| compound | symmetry | system | functional | remark | result |
|---|---|---|---|---|---|
| GaInO₄Zn | P2/m, No. 10 | Ga_Zn-Li_Zn complex, Ga and Zn ordered in rows, charge +1, spin 1/2, about C1 symmetry, nucleus: O with 1 Ga at 1.92 Å, 1 Li at 2.01 Å and 1 Zn at 2.04 Å, with the most spin | r2SCAN on HSE06 geometries | - | ¹⁷O NQCC -11.4 MHz; Voronoi spin population of the atom 0.732 electrons |
| HfO₄Zr | Pc, No. 7 | F_O-N_O complex, polar orthorhombic phase, Hf and Zr in alternate (001) planes, charge +1, spin 1/2, on the O site with 1 Hf and 2 Zr at a mean 2.11 Å and the O site with 2 Hf and 1 Zr at a mean 2.11 Å, about C1 symmetry, nucleus: O with 2 Hf at 2.14 to 2.23 Å and 2 Zr at 2.14 to 2.26 Å, 2.79 Å from the atom with the most spin | r2SCAN on HSE06 geometries | this charge is never the stable one | ¹⁷O NQCC -1.61 MHz; Voronoi spin population of the atom 0.026 electrons |
| monoclinic HfO₂ | - | vanadium dopant on a Hf site, charge -1, spin 1, about C1 symmetry, nucleus: O with 2 Hf at 2.02 to 2.08 Å and 1 V at 2.05 Å, 2.05 Å from the atom with the most spin | r2SCAN on HSE06 geometries | - | ¹⁷O NQCC -1.90 MHz; Voronoi spin population of the atom 0.030 electrons |
| corundum (Al₂O₃) | - | Ag_Al center, charge -1, spin 1/2, about C1 symmetry, nucleus: O with 3 Al at 1.77 to 1.89 Å and 1 Ag at 2.10 Å, 2.1 Å from the atom with the most spin | r2SCAN on HSE06 geometries | - | ¹⁷O NQCC 1.97 MHz; Voronoi spin population of the atom 0.029 electrons |
| m-O₂Zr | - | La_Zr-Ti_Zr complex, charge -2, spin 1/2, about C1 symmetry, nucleus: O with 1 Ti at 2.02 Å and 2 Zr at 2.02 to 2.14 Å, 2.02 Å from the atom with the most spin | r2SCAN on HSE06 geometries | - | ¹⁷O NQCC -0.49 MHz; Voronoi spin population of the atom 0.007 electrons |
| bixbyite In2O3 | Ia-3 | Hf on In's site next to interstitial F, charge +1, spin 1/2, on the In site with 6 O at a mean 2.19 Å, about C1 symmetry, nucleus: O with 1 Hf at 2.12 Å, 2 In at 2.13 to 2.34 Å and 1 F at 2.23 Å, with the most spin | r2SCAN on HSE06 geometries | a lower, rearranged state exists | ¹⁷O NQCC -11.3 MHz; Voronoi spin population of the atom 0.761 electrons |
| rutile O₂Ti | - | Mo_Ti center, charge -1, spin 3/2, about D2h symmetry, nucleus: O with 3 Ti at 1.93 to 2.02 Å, 3.48 Å from the atom with the most spin, mean of 4 alike | DD-PBE0 on HSE06 geometries | the sign means little, as η is near 1 | ¹⁷O NQCC 1.41 MHz |
| alpha-quartz O₂Si | P3₂21, No. 154 | Ge_Si-Naᵢ complex, charge 0, spin 1/2, about C1 symmetry, nucleus: O with 1 Si at 1.59 Å and 1 Ge at 1.82 Å, 1.82 Å from the atom with the most spin | PBEsol on HSE06 geometries | this charge is never the stable one; the sign means little, as η is near 1 | ¹⁷O NQCC -4.27 MHz |
| MgO | Fm-3m | Ti on Mg's site next to a vacancy of Mg, charge +2, spin 1, about C2v symmetry, nucleus: O with 5 Mg at 2.13 to 2.24 Å, with the most spin, mean of 2 alike | r2SCAN on HSE06 geometries | HSE06, which gave the structure, may spread the hole too far | ¹⁷O NQCC -10.7 MHz; Voronoi spin population of the atom 0.603 electrons |
| cubic O₃Y₂ | Ia3̄, No. 206 | N_O-Si_Y complex, charge +3, spin 1/2, on the Y site with 6 O at a mean 2.28 Å, about C1 symmetry, nucleus: O with 4 Y at 2.22 to 2.35 Å, 3.12 Å from the atom with the most spin | r2SCAN on HSE06 geometries | - | ¹⁷O NQCC 0.62 MHz; Voronoi spin population of the atom 0.007 electrons |
| β-Ga₂O₃ | C2/m, No. 12 | Be_Ga-Ca_Ga complex, charge -1, spin 1/2, on the Ga site with 4 O at a mean 1.84 Å and the Ga site with 6 O at a mean 2.00 Å, about C1 symmetry, nucleus: O with 3 Ga at 1.84 to 1.95 Å, 2.76 Å from the atom with the most spin | r2SCAN on HSE06 geometries | - | ¹⁷O NQCC 6.70 MHz; Voronoi spin population of the atom 0.019 electrons |
| rutile O₂Sn | P4₂/mnm, No. 136 | Co_Sn center, charge +1, spin 1, about C2v symmetry, nucleus: O with 1 Co at 1.91 Å and 2 Sn at 2.09 to 2.11 Å, 1.91 Å from the atom with the most spin, mean of 4 alike | r2SCAN on HSE06 geometries | the ground state is unsure | ¹⁷O NQCC 6.09 MHz; Voronoi spin population of the atom 0.081 electrons |